cubic aluminum antimonide, interstitial Cr atom | r2SCAN+rVV10 (remark: the guest may have taken a host atom's site) | nearest-neighbour Cr–Al distance, charge state -1 2.53 Å